formula & symmetry & system & method & result \\
\hline
ordered Sn₀.₃₇₅Ge₀.₃₇₅Si₀.₂₅ & Pmm2 & uniaxial strain ∥ [010]: +2% & DFT-PBEsol & energy relative to the unstrained structure 3.031 meV per atom; uniaxial normal stress (compression negative) 1.886 GPa \\
CoAg₂ScF₇ & Imma & - & PBE+U & ΔEf -2.64 eV atom⁻¹ \\
Mo₄ZrRuN₆ & P3m1 & - & PBE+rVV10L & computed bandgap 0.00 eV \\
ordered Ga₀.₄Al₀.₆P & I4̄m2 & - & PBE+D4 & volume 20.2 Å³ per atom \\